Calculated properties

optB88-vdW gives the (001) face of InScO3 (space group No. 12) (13.1 Å film) (remark: doubtful: it includes the strain energy of another functional's geometry) a surface energy of 0.98 J/m^2.